| crystal | case | functional | remark | mean N-Co bond length to the surface [angstrom] | mean net Bader charge of the largest adsorbed fragment per molecule [e] | change in the cell's dipole moment from the uninhibited surface (positive if its positive end points outward) [e Å] |
|---|---|---|---|---|---|---|
| model of the native oxide film on cobalt, wurtzite CoO(0001) with bridging OH at a surface density of 5.7 nm⁻² | inhibitor layer of pyridine (bound by pyridine → pyridine*), 1.40 nm² slab cell, inhibitor loading 0.7 molecules/nm² | r2SCAN+rVV10 | this layer may not form | 2.02 | 0.04 | 0.37 |